Simulation summary

r2SCAN gives AsPPt [P2_13, No. 198] a G-modulus of 115 GPa, a modulus of elasticity of 282 GPa, a Poisson's ratio (μ) of 0.23, a ρ_calc of 9.90 g/cm^3, a bulk modulus −V(∂P/∂V) of 171 GPa and a universal anisotropy index (5G_V/G_R + K_V/K_R − 6) of 0.34.

r2SCAN gives the potassium manganese sulfide KMn5S8 [P-1, No. 2] a mean atomic volume of 19.6 Å³ per atom.

r²SCAN+rVV10 predicts that SSb4Y5 [I4/m, No. 87] has an elastic constant C11 of 155 GPa, an elastic constant C12 of 37.5 GPa, an elastic constant C13 of 19.4 GPa, an elastic constant C33 of 171 GPa, an elastic constant C44 of 30.6 GPa and an elastic constant C66 of 46.9 GPa.

r2SCAN predicts that SrPd5Ge2 [Immm] has an elastic constant C44 of 30.2 GPa, an elastic constant C55 of 63.1 GPa and an elastic constant C66 of 44.4 GPa.

r2SCAN gives the Sc-Cu-In compound ScCuIn2 [Cmcm, No. 63] a Cu–In nearest-neighbor distance of 2.66 Å and a Sc–Cu nearest-neighbor distance of 2.92 Å.

r²SCAN+U shifted to the HSE06 gap gives the barium titanium oxide Ba3Ti20O40 [C2/m, No. 12] a refractive index for 589 nm light polarised parallel to the b-axis of 0.51, a refractive index for 589 nm light polarised at an angle of 57° to the a-axis of 2.18 and a refractive index at 589 nm at 14° to the c axis of 2.19.

r2SCAN gives the La-Pd-Cu compound La5Pd5Cu2 [C2/m, No. 12] a real permittivity ε′ at 633 nm of -2.5 and an imaginary permittivity ε″ at 633 nm of 14.

r²SCAN shifted to the HSE06 gap predicts that the calcium scandium gallium sulfide CaScGaS4 [Imma, No. 74] has a refractive index for 589 nm light polarised parallel to the a-axis of 2.56, a refractive index for 589 nm light polarised parallel to the b-axis of 2.59 and a c-axis refractive index at 589 nm of 2.62.

GW (G₀W₀@r²SCAN) gives CFK3O3 [R-3c, No. 167] a calculated E_g of 7.65 eV.

r²SCAN+rVV10 predicts that BaFSb [P2_1/m, No. 11] has a bulk elastic modulus of 44 GPa.

r2SCAN gives the Fe-Co-Al compound Fe3CoAl4 [P4/mmm, No. 123] a number of electrons in occupied 3d states per Fe atom of 6.9, an occupied Fe 3d band centre relative to E_F of -2.27 eV, a number of electrons in occupied 3d states per Co atom of 8.1, an occupied Co 3d band centre relative to E_F of -2.06 eV, a number of electrons in occupied 3p states per Al atom of 2.4 and an occupied Al 3p band centre relative to E_F of -4.16 eV.

r2SCAN gives the Sc-Ag-Au compound ScAg3Au [Cm, No. 8] an unscreened free-carrier plasma energy ħω_p of 4.37 eV, an energy of the lowest plasmon mode of 9.17 eV, a plasmonic figure of merit −ε′/ε″ at 633 nm of 0.27, a solar absorptance at zero transmittance of 42 %, a VLT (10 nm film) of 24 % and a hyperbolic spectral bandwidth Δ(ħω) of 0.00 eV.

r²SCAN+U+rVV10 predicts that the lithium silver copper bromide LiAgCuBr4 [Imma, No. 74] has an electronic DOS at the Fermi energy of 0.090 per eV per atom.

r2SCAN gives the lithium neptunium tin selenide Li2NpSnSe4 [P2/m, No. 10] a magnetization M of 0.00 Bohr magnetons per atom.

r²SCAN+rVV10 shifted to the HSE06 gap predicts that MgNa2Se4Si [I-4, No. 82] has an E_onset (direct absorption, α = 1/μm) of 3.68 eV, a calculated excess of the optical onset over the energy gap of 0.15 eV, an E_onset (direct absorption, α = 10/μm) of 4.24 eV, an optical absorption coefficient for vertical transitions at a wavelength of 589 nm of 0.00 per μm and a theoretical maximum power conversion efficiency of a 0.5 μm thick solar cell from direct absorption of 0.7 %.

r2SCAN predicts that the Sc-Ti-Sn compound Sc2Ti3Sn4 [P2_1/c, No. 14] has a PDOS(E_F) of scandium 3d orbitals per eV per atom of Sc of 0.56, a PDOS(E_F) of titanium 3d orbitals per eV per atom of Ti of 0.92, a PDOS(E_F) of tin 5s orbitals per eV per atom of Sn of 0.007 and a PDOS(E_F) of tin 5p orbitals per eV per atom of Sn of 0.11.